## NbSiC2 (P3m1), (11-20) surface, 6.4 Å film
PBE results
electron work function: 4.20 eV

## HfS2Se2Sn (No. 10), neutral Se self-interstitial, 24-atom simulation cell, with respect to the elemental phases
PET-MAD-S 1.6+D3(BJ) (machine-learned potential) results
E_f: 1.43 eV

## 1T-PtSe2 (P-3m1), sheet, 3 layers
rVV10 results
IP: 5.03 eV

## molybdenum diselenide (MoSe2), freestanding sheet
PBE results
IP: 5.33 eV

## Hf2S3Se5Sn2 (No. 8)
PET-OMat-S+D3(BJ) (machine-learned potential) results
enthalpy of formation: -0.95 eV per atom

## GaInP2 (No. 160), substitutional Pb impurity at the In site (site 1 of 2), 1 out of 8
PW91 results
remark: doubtful: it includes the strain energy of another functional's geometry
substitution energy: 1.52 eV

## LiNRu (No. 186), (0001) biaxial strain ε∥ = +1.6%, ordered-cell indexing
PBE0@PBE results
remark: doubtful: the step to a band edge, which was taken from another method's bands, may not hold here
calculated width of the largest electronic gap close to EF: 1.443 eV
calculated E_gap (HOMO-LUMO): 1.443 eV

## LaRhGe3 (I4mm), (100) surface, 4.4 Å film
r2SCAN+rVV10 results
electron work function: 4.29 eV

## pyrite-type silicon diphosphide (No. 205), substitutional Ge impurity at the Si site, 1 out of 8
LDA results
substitution energy: 0.78 eV

## LaOs2Si2 (No. 139)
BLYP results
remark: doubtful: it includes the strain energy of another functional's geometry
enthalpy of formation: -0.60 eV per atom

## PtNi2 (I4/mmm)
LDA results
remark: doubtful
magnetization M: 0.46 μB per atom

## SiSn9 (No. 8), neutral Sn-site vacancy (site 7 of 9), supercell of 30 atoms
PBEsol results
mean density of states in a window of roughly ±0.4 eV centred on EF: 0.306 states/eV per atom